First-principles data

| compound | symmetry | case | method | remark | result |
|---|---|---|---|---|---|
| Ag3Au | C2/m | - | DFT (PBEsol) | - | volume 17 Å³ per atom |
| MoVF6 | R-3 | neutral Mo-on-vanadium antisite, 32-atom cell | GW (G0W0 from r2SCAN) | - | calculated widest gap near the Fermi level 2.103 eV; calculated gap between filled and empty levels 2.103 eV |
| In2Sc6O | Fm-3m | (111) face, 5.1 Å film | HSE06 hybrid DFT | doubtful: it includes the strain energy of another functional's geometry | surface energy 1.2 J/m² |
| Pt2SnTiSe8 | C2/m | neutral Sn self-interstitial, 24-atom cell | rev-vdW-DF2 | - | density of states within about 0.4 eV of the Fermi level 0.294 states/eV per atom |
| AlAuY | Pnma | Cd at the Au position, 1 in 8 | r2SCAN meta-GGA | - | density of states within about 0.4 eV of the Fermi level 0.462 states/eV per atom |
| Fe5Pt4Ni4 | P-1 | Ga substituting for Fe (next to 4 Fe, 3 Ni and 5 Pt), 1 in 10 | DFT (PBEsol) | - | substitution energy -0.9 eV |
| Nb2ScO6 | P21/c | (001) face, 8.5 Å film | HSE06 hybrid DFT | - | work function 4.1 eV |
| Au2Ni4Mn2N | I4/mmm | - | DFT-LDA | not the ground state | net moment 0.9 μB per atom |
| AgHf2S4 | Fd-3m | Au at the Ag position, 25% Au | DFT (PBEsol) | - | density of states within about 0.4 eV of the Fermi level 0.360 states/eV per atom |
| PtSr2I | P21/m | (100) face, 12.3 Å film | r2SCAN+SOC | doubtful | density of states within about 0.2 eV of the Fermi level 0.368 states/eV per atom |
| Zn4Cd3SSe6 | Cm | - | DFT (PBEsol) | - | shear modulus (Hill average) 22.30 GPa; Young's modulus (Hill average) 59.52 GPa; Poisson's ratio (Hill average) 0.334 |
| Ge3Si2C | P3m1 | - | DFT-LDA | - | density of states within about 0.4 eV of the Fermi level 0.137 states/eV per atom |
| AuLaN | P4/nmm | neutral Au vacancy, 24-atom cell | AM05 | - | density of states within about 0.4 eV of the Fermi level 0.248 states/eV per atom |
| AlGa3In2N6 | R3 | C at the N position (site 4 of 4), 1 in 12 | HSE06 hybrid DFT | doubtful: it includes the strain energy of another functional's geometry | substitution energy 3.6 eV |
| Rh2Ga2Ge | P-3m1 | (10-10) surface, 3.6 Å film | DFT (PBEsol) | - | density of states within about 0.2 eV of the Fermi level 0.676 states/eV per atom |
| InPdCa2 | P4/mmm | Hg at the In position, 1 in 8 | HSE06 hybrid DFT | - | density of states within about 0.4 eV of the Fermi level 0.417 states/eV per atom |